Calculated properties

Crystal  Case  Theory  Remark  Result
glassy ZrSiO4  one Kr atom  transition-state theory on r2SCAN on r2SCAN+rVV10 geometries  not checked against measurements; a learned potential made the glass; uncertain by an order of magnitude or more; a real film may be far more permeable; in some cells what the saddle joins is unconfirmed  lg P at 25 °C (permeability P in mol/(m·s·Pa), dilute permeant, median over 5 cells) -75.2; lg P at 200 °C (permeability P in mol/(m·s·Pa), dilute permeant, median over 5 cells) -52.8; lg P at 400 °C (permeability P in mol/(m·s·Pa), dilute permeant, median over 5 cells) -41.4; lg P at 900 °C (permeability P in mol/(m·s·Pa), dilute permeant, median over 5 cells) -29.9
glassy MgAl2O4  one Ar atom  transition-state theory on PBE0-D3(BJ) on r2SCAN+rVV10 geometries  not checked against measurements; a learned potential made the glass; uncertain by an order of magnitude or more; a real film may be far more permeable; in some cells a lower path may be missing  lg P at 25 °C (permeability P in mol/(m·s·Pa), dilute permeant, median over 5 cells) -89.2; lg P at 200 °C (permeability P in mol/(m·s·Pa), dilute permeant, median over 5 cells) -61.4; lg P at 400 °C (permeability P in mol/(m·s·Pa), dilute permeant, median over 5 cells) -47.3
standard-density a-SiO2 network prepared by the bond-switch technique  one Cl2 molecule  transition-state theory on PBE0-D3(BJ) on r2SCAN+rVV10 geometries  not checked against measurements; the glass is a bond-switching model; may hold only below about 10^4 Pa; uncertain by an order of magnitude or more; a real film may be far more permeable  lg P at 25 °C (permeability P in mol/(m·s·Pa), dilute permeant, median over 5 cells) -43.7
glassy TiSi2O6  one He atom  transition-state theory on r2SCAN on r2SCAN+rVV10 geometries  not checked against measurements; a learned potential made the glass; uncertain by an order of magnitude or more; a real film may be far more permeable  lg P at 25 °C (permeability P in mol/(m·s·Pa), dilute permeant, median over 5 cells) -18.6; lg P at 200 °C (permeability P in mol/(m·s·Pa), dilute permeant, median over 5 cells) -16.5; lg P at 400 °C (permeability P in mol/(m·s·Pa), dilute permeant, median over 5 cells) -15.5; lg P at 900 °C (permeability P in mol/(m·s·Pa), dilute permeant, median over 5 cells) -14.4
glassy Y2Si2O7  one H2O molecule  transition-state theory on PBE0-D3(BJ) on r2SCAN+rVV10 geometries  not checked against measurements; a learned potential made the glass; for the intact gas, which may also react with the glass; uncertain by an order of magnitude or more; a real film may be far more permeable; in some cells the gas reacts beyond the saddle, or a lower path may be missing, or what the saddle joins is unconfirmed, or the barrier is only a lower bound for its path, or one of the path's saddles is unconfirmed, so the barrier may be too low, or the top is approximate, as no saddle converged  lg P at 200 °C (permeability P in mol/(m·s·Pa), dilute permeant, median over 5 cells) -29.3; lg P at 400 °C (permeability P in mol/(m·s·Pa), dilute permeant, median over 5 cells) -25.3; lg P at 900 °C (permeability P in mol/(m·s·Pa), dilute permeant, median over 5 cells) -21.2
glassy GeS2  one Cl2 molecule  transition-state theory on rev-vdW-DF2 on r2SCAN+rVV10 geometries  not checked against measurements; a learned potential made the glass; for the intact gas, which may also react with the glass; uncertain by an order of magnitude or more; a real film may be far more permeable; in some cells the gas reacts beyond the saddle, or the barrier is only a lower bound for its path, or one of the path's saddles is unconfirmed, so the barrier may be too low  lg P at 200 °C (permeability P in mol/(m·s·Pa), dilute permeant, median over 5 cells) -22.1; lg P at 400 °C (permeability P in mol/(m·s·Pa), dilute permeant, median over 5 cells) -20.2
glassy GeSe2  one Xe atom  transition-state theory on rev-vdW-DF2 on r2SCAN+rVV10 geometries  not checked against measurements; a learned potential made the glass; uncertain by an order of magnitude or more; a real film may be far more permeable; in some cells what the saddle joins is unconfirmed, or counted from a lower form of the glass, or the top is approximate, as no saddle converged  lg P at 25 °C (permeability P in mol/(m·s·Pa), dilute permeant, median over 5 cells) -34.9; lg P at 200 °C (permeability P in mol/(m·s·Pa), dilute permeant, median over 5 cells) -27.2; lg P at 400 °C (permeability P in mol/(m·s·Pa), dilute permeant, median over 5 cells) -23.3
amorphous SiOₓ with x = 1.5 (modelled as Si44O66)  one HF molecule, at one cell's bottleneck, in a ring of 7 Si and 7 O atoms, centred 2.33 Å from the nearest atom of the undisturbed glass, closest contact H to O 1.53 Å  transition-state theory on r2SCAN+rVV10  not checked against measurements; the glass is a bond-switching model; uncertain by an order of magnitude or more; a real film may be far more permeable  log_10 of the 200 °C dilute-gas permeability through that cell, expressed in mol s⁻¹ m⁻¹ Pa⁻¹ -16.4; log_10 of the 400 °C dilute-gas permeability through that cell, expressed in mol s⁻¹ m⁻¹ Pa⁻¹ -16.0; log_10 of the 900 °C dilute-gas permeability through that cell, expressed in mol s⁻¹ m⁻¹ Pa⁻¹ -15.5